First-principles data

δ-Pd₂Al₃ (P-3m1) by r²SCAN, for its lowest face -> surface energy 1.37 J/m², work function 4.42 eV
Nd₂Ta₂O₇Cl₂ (C2/m) by r²SCAN, for its lowest face (remark: 4f levels left out) -> surface energy 0.76 J/m², ionisation energy of the face 8.08 eV
Ag3Al4 (R-3m) by r²SCAN+D4, for its lowest face -> surface energy 0.97 J/m², work function 4.26 eV
Fe5Sn (P-3m1) by r²SCAN, for its lowest face -> surface energy 1.62 J/m², work function 4.57 eV